DFT results

According to DD-RSH-CAM, a Rh_{Mo} center in alpha-molybdenum(IV) telluride (remark: this charge state isn't settled) has a distance from the Rh atom to its nearest neighbour, Te (charge +2) of 2.61 Å and a displacement of the Rh atom from the lattice site (charge +2) of 0.24 Å.
According to r2SCAN+rVV10, a Rh_{Zn} center in sphalerite zinc telluride has a distance from the Rh atom to its nearest neighbour, Te (charge 0) of 2.65 Å, a displacement of the Rh atom from the lattice site (charge 0) of 0.07 Å, a distance from the Rh atom to its nearest neighbour, Te (charge -1) of 2.61 Å, a displacement of the Rh atom from the lattice site (charge -1) of 0.22 Å, a distance from the Rh atom to its nearest neighbour, Te (charge -2) of 2.57 Å and a displacement of the Rh atom from the lattice site (charge -2) of 0.10 Å.